Calculated properties

r²SCAN+rVV10 run on clean Si(111)-2×2 with adatoms, band of the umbrella of BH3 bonded to Si (one mode per cell) at the reacting site after the step B2H6(g) → BH3* + BH3(g) (at an adatom and the nearest rest atom (bare Si and bare Si)), lateral cell size 1.5 nm² (remark: the product may have lower forms) finished: harmonic wavenumber = 957 cm-1, harmonic wavenumber with D in place of H = 746 cm-1
ωB97X-D3(BJ) run on gaseous XeF3⁺, singlet, cation of: xenon trifluoride finished: harmonic wavenumber (mode 1 of 6 in ascending order) = 214 cm-1, harmonic wavenumber (mode 2 of 6 in ascending order) = 231 cm-1, harmonic wavenumber (mode 3 of 6 in ascending order) = 344 cm-1, harmonic wavenumber (mode 4 of 6 in ascending order) = 644 cm-1, harmonic wavenumber (mode 5 of 6 in ascending order) = 699 cm-1, harmonic wavenumber (mode 6 of 6 in ascending order) = 707 cm-1
rev-vdW-DF2 run on amorphous SiO2 with 4.1 OH per nm², band of the Si-O stretch of OH bonded to Si (mixed with the motion of the slab's own bonds; the lower in wavenumber of 2 such; one mode per cell) at the reacting site before the step O-SiHCl2* + H2O → O-SiHCl(OH)* + HCl (earlier: SiHCl3 binds at O-H and loses Cl as HCl), 1.5 nm² cell (remark: such values missed their lab check in r2SCAN+rVV10; one small patch, and a learned potential made the glass) finished: harmonic wavenumber = 910 cm-1
PBEsol at r²SCAN's lattice run on alpha-alumina in R-3c, Ca_Al-C_O complex, charge +1, C1 symmetry, local vibrational mode: the highest of 2 (remark: its lab check passed, but had no case like this) finished: harmonic wavenumber (80-site cell, one k-point) = 961 cm-1
DFT (PBEsol) run on Ge(100)-(2×1), with one OH and one H on each dimer, and every OH on the same side of the row, band of the Ge-H stretch of GeH bonded to three Ge (one mode per cell) at the reacting site before the step O-H* + Hf(NMe2)4 → O-Hf(NMe2)3* + HNMe2, 1.3 nm² cell finished: harmonic wavenumber = 2007 cm-1
ωB97X-D3(BJ) run on gaseous Hf(O)H2, name: dihydridooxohafnium finished: harmonic wavenumber (mode 1 of 6 in ascending order) = 379 cm-1, harmonic wavenumber (mode 2 of 6 in ascending order) = 507 cm-1, harmonic wavenumber (mode 3 of 6 in ascending order) = 634 cm-1, harmonic wavenumber (mode 4 of 6 in ascending order) = 975 cm-1, harmonic wavenumber (mode 5 of 6 in ascending order) = 1588 cm-1, harmonic wavenumber (mode 6 of 6 in ascending order) = 1621 cm-1
HSE06 at r²SCAN's lattice run on monoclinic zirconia in P2₁/c, Hᵢ-v_O complex, charge -1, at a 4-fold site of O, C1 symmetry, local vibrational mode: the 2nd highest of 2 (remark: the structure may be metastable in r2SCAN) finished: harmonic wavenumber (72-site cell, one k-point) = 1114 cm-1
HSE06 at r²SCAN's lattice run on zinc oxide (ZnO), N_O-F_O complex, charge 0, Cs symmetry, local vibrational mode: the highest of 4, mainly a stretch of Zn-N (remark: its lab check passed, but had no case like this) finished: harmonic wavenumber (72-site cell, one k-point) = 702 cm-1
r²SCAN+rVV10 run on β-Si₃N₄(0001) with 6.0 NH₂/nm² and 6.0 NH/nm², band of the rock of CH3 bonded to N (the 4th highest in wavenumber of 4 such; one mode per cell) at the reacting site after the step N-H* + SiMe2(NMe2)2 → N-SiMe2(NMe2)* + HNMe2, lateral cell size 1.5 nm² (remark: such values missed their lab check in r2SCAN+rVV10; the product may have lower forms) finished: harmonic wavenumber = 1078 cm-1, harmonic wavenumber with D in place of H = 835 cm-1
ωB97X-D3(BJ) run on gaseous AsBr2⁺, singlet, cation of: arsenic dibromide finished: harmonic wavenumber (mode 1 of 3 in ascending order) = 128 cm-1, harmonic wavenumber (mode 2 of 3 in ascending order) = 370 cm-1, harmonic wavenumber (mode 3 of 3 in ascending order) = 377 cm-1
HSE06 at r²SCAN's lattice run on m-hafnium oxide, Sn_Hf-C_O complex, charge +4, at a 3-fold site of O, C1 symmetry, local vibrational mode: the 2nd highest of 3 (remark: its lab check passed, but had no case like this) finished: harmonic wavenumber = 1426 cm-1
DFT (r2SCAN) run on wurtzite GaN in P63mc, B on Ga's site next to F on N's site, charge 0, C3v symmetry, local vibrational mode: the 2nd highest of 5, 2-fold degenerate (remark: may lie within the host's longitudinal optical band) finished: harmonic wavenumber = 779 cm-1, harmonic wavenumber (from the fewer displacements used to compare functionals) = 784 cm-1, harmonic wavenumber (¹⁰B in place of ¹¹B at the defect's B) = 800 cm-1
PBEsol at r²SCAN's lattice run on β-Ga2O3 in C2/m, Si on Ga's site, charge +1, at a 4-fold site of Ga, Cs symmetry, local vibrational mode: the highest of 4, mainly a stretch of O-Si (remark: its lab check passed, but had no case like this) finished: harmonic wavenumber = 868 cm-1
rev-vdW-DF2 run on clean Si0.5Ge0.5(001)-2×1, band of the umbrella of SiH3 bonded to Si (one mode per cell) at the reacting site after the step SiH4(g) → SiH3* + H* (at the two atoms of one dimer (bare Si and bare Si)), lateral cell size 2.5 nm² (remark: the product may have lower forms) finished: harmonic wavenumber = 830 cm-1
r²SCAN+rVV10 run on (0001) face of 4H-SiC with each surface silicon capped by a single OH group, band of the antisymmetric deformation of CH3 bonded to Si (6 modes per cell) at the reacting site after the step O-H* + SiMe3(NMe2) → O-SiMe3* + HNMe2, lateral cell size 1.0 nm² (remark: an idealized termination; the product may have lower forms) finished: harmonic wavenumber (intensity-weighted mean) = 1459 cm-1, harmonic wavenumber with D in place of H = 1053 cm-1
DFT (r2SCAN) run on bixbyite indium oxide in Ia-3, Hᵢ-v_O complex, charge +1, C1 symmetry, local vibrational mode: the highest of 3 (remark: the H fills the vacancy) finished: harmonic wavenumber = 1064 cm-1, harmonic wavenumber (D in place of the defect's H) = 771 cm-1
ωB97X-D3(BJ) run on gaseous SeOCl, name: chlorooxoselenium finished: harmonic wavenumber (mode 1 of 3 in ascending order) = 253 cm-1, harmonic wavenumber (mode 2 of 3 in ascending order) = 415 cm-1, harmonic wavenumber (mode 3 of 3 in ascending order) = 985 cm-1
ωB97X-D3(BJ) run on gaseous NiFCl, name: chlorofluoronickel finished: harmonic wavenumber (mode 1 of 4 in ascending order) = 86 cm-1, harmonic wavenumber (mode 2 of 4 in ascending order) = 88 cm-1, harmonic wavenumber (mode 3 of 4 in ascending order) = 423 cm-1, harmonic wavenumber (mode 4 of 4 in ascending order) = 714 cm-1
ωB97X-D3(BJ) run on gaseous SnBrI2⁺, singlet, cation of: bromodiiodotin finished: harmonic wavenumber (mode 1 of 6 in ascending order) = 54 cm-1, harmonic wavenumber (mode 2 of 6 in ascending order) = 65 cm-1, harmonic wavenumber (mode 3 of 6 in ascending order) = 77 cm-1, harmonic wavenumber (mode 4 of 6 in ascending order) = 199 cm-1, harmonic wavenumber (mode 5 of 6 in ascending order) = 294 cm-1, harmonic wavenumber (mode 6 of 6 in ascending order) = 326 cm-1
RPBE at r²SCAN's lattice run on zinc-blende InP in F-43m, Cd on In's site next to O on P's site, charge 0, C3v symmetry, local vibrational mode: the highest of 2, 2-fold degenerate (remark: the structure may be metastable in r2SCAN) finished: harmonic wavenumber (64-site cell, one k-point) = 361 cm-1
RPBE at r²SCAN's lattice run on cuprite (cuprous oxide), Hᵢ-Na_Cu complex, charge 0, C1 but nearly Cs symmetry, local vibrational mode: the 3rd highest of 3 finished: harmonic wavenumber = 878 cm-1
ωB97X-D3(BJ) run on gaseous AsOBr⁻, doublet, anion of: bromooxoarsenic finished: harmonic wavenumber (mode 1 of 3 in ascending order) = 158 cm-1, harmonic wavenumber (mode 2 of 3 in ascending order) = 229 cm-1, harmonic wavenumber (mode 3 of 3 in ascending order) = 943 cm-1